Q: What does r2SCAN+rVV10 give for the (110) crystal face of the non-centrosymmetric orthorhombic Pca2_1 polymorph of ZrO₂ (polar axis c, with water at a chemical potential of -1.5 eV from a free molecule's energy at 0 K, lowest termination found) (remark: not checked against measurements)?
A: The water coverage is 5.4 H2O per nm².